With r2SCAN+rVV10 on r2SCAN geometries, we obtain for an isolated Mg atom dissolved interstitially in an amorphous Si-rich SiN:H dielectric (H atomic fraction 13%) (+2 charge state, Fermi level at the middle of the gap, averaged over supercells using the most stable site in each) (remark: not checked against measurements; the glass is a bond-switching model) a dissolution energy relative to bulk Mg of 0.66 eV and a solution energy relative to a free magnesium atom of -1.16 eV.